| Crystal | Symmetry | System | Theory | Remark | Theoretical E_gap [eV] |
|---|---|---|---|---|---|
| antifluorite Rb2O | - | at a pressure of 1 GPa | SCAN | - | 1.89 |
| BaCdPt | P4/nmm, tetragonal | - | PBEsol | - | 0.00 |
| Ta5Cr4Ni | P4/mmm, tetragonal | - | BLYP | - | 0.00 |
| TiMn2Fe5 | I4/mmm, tetragonal | - | r2SCAN | doubtful | 0.00 |